hybrid DFT (HSE06) run on Pb4S2SeTe [#99], +1.5% axial strain in the [100] direction finished: computed band gap = 0.58 eV
hybrid DFT (HSE06) run on HfK2Se4Sn [#10] finished: computed band gap = 0.62 eV
hybrid DFT (HSE06) run on Ba2LaO6Ta [#148] finished: computed band gap = 5.19 eV
DFT-PBEsol run on AlGa2P3 [#36] finished: computed band gap = 1.50 eV